{"compound": "Zn5Pd3", "space_group": "P4/mmm", "method": "r2SCAN meta-GGA", "calculated band gap [eV]": 0.00}
{"compound": "AlLaBaO4", "space_group": "P212121", "method": "HSE06 hybrid DFT", "calculated band gap [eV]": 6.08}
{"compound": "ordered Ga0.5Al0.5I2", "space_group": "Pnna", "method": "G0W0 with spin-orbit coupling", "calculated band gap [eV]": 5.25}
{"compound": "K2PbIn2O6", "space_group": "Cmcm", "method": "r2SCAN meta-GGA", "calculated band gap [eV]": 2.18}
{"compound": "TaLiTeO6", "space_group": "R3", "method": "HSE06 hybrid DFT", "calculated band gap [eV]": 4.35}
{"compound": "C49 HfGe2", "method": "r2SCAN meta-GGA", "calculated band gap [eV]": 0.00, "lab value": "band gap 0 eV (a metal, no gap)"}
{"compound": "Pm2Se3", "space_group": "Pnma", "method": "HSE06 hybrid DFT", "remark": "4f levels left out", "calculated band gap [eV]": 0.93}
{"compound": "CsNaZnTe2", "space_group": "C2/c", "method": "r2SCAN+rVV10", "calculated band gap [eV]": 2.41}